| Formula | Symmetry | Case | Functional | Remark | Result |
|---|---|---|---|---|---|
| tetragonal RhSn<sub>2</sub> | I4/mcm, tetragonal | (101) facet, 4.2 Å thick | r2SCAN meta-GGA | - | average DOS within approximately ±0.2 eV of the Fermi level 0.616 states/eV per atom |
| tetragonal Zr<sub>3</sub>Ag<sub>5</sub> | P4/mmm, tetragonal | - | DFT (PBEsol) | - | average DOS within approximately ±0.2 eV of the Fermi level 0.531 states/eV per atom; VRH shear modulus G 37.52 GPa; Young's modulus E in the Hill approximation 101.2 GPa; elastic tensor component C<sub>11</sub> 136.6 GPa; elastic tensor component C<sub>12</sub> 101.0 GPa; elastic tensor component C<sub>13</sub> 102.2 GPa |
| tetragonal Zr<sub>2</sub>Ge | I4/mmm, tetragonal | (100) facet, 5.8 Å thick | optPBE-vdW | - | average DOS within approximately ±0.2 eV of the Fermi level 1.234 states/eV per atom |
| orthorhombic Rh<sub>2</sub>Si | Pnma, orthorhombic | (100) facet, 10.7 Å thick | DFT (PBEsol) | - | average DOS within approximately ±0.2 eV of the Fermi level 0.806 states/eV per atom |
| tetragonal Rh<sub>4</sub>Pt<sub>5</sub>Zn | P4/mmm, tetragonal | (110) facet, 7.7 Å thick | TM | - | average DOS within approximately ±0.2 eV of the Fermi level 1.562 states/eV per atom |
| hexagonal Cu<sub>6</sub>InSn | P-6m2, hexagonal | (11-20) facet, 13.6 Å thick | HISS | - | average DOS within approximately ±0.2 eV of the Fermi level 0.262 states/eV per atom |
| KAgF<sub>5</sub> | - | (100)-oriented slab, around 13 Å in thickness, indices relative to the ordered structure's axes | vdW-DF3-opt1 | - | average DOS within approximately ±0.2 eV of the Fermi level 0.072 states/eV per atom |
| BaSrBiF2 | I4mm | (100) surface, 6.2 Å film | r2SCAN meta-GGA | doubtful | average DOS within approximately ±0.2 eV of the Fermi level 0.459 states/eV per atom |